Calculated properties

Formula	Method	r2SCAN anisotropy ratio (max/min) of the lattice thermal conductivity κ_L at 300 K	Lowest directional κ_L at 300 K (r2SCAN) [W/(m·K)]	Mean relative phonon linewidth at 300 K (BTE, r2SCAN) [%]	max. principal κ_L (300 K, BTE, r2SCAN) [W/(m·K)]	Phonon mean free path at 50% cumulative lattice thermal conductivity at 300 K (BTE, r2SCAN) [nm]	κ_L (avg., isotopically pure, 300 K, r2SCAN-BTE) [W/(m·K)]
chalcopyrite NaPN2	r²SCAN	1.1	16.68	1.3	18.31	68.9	17.77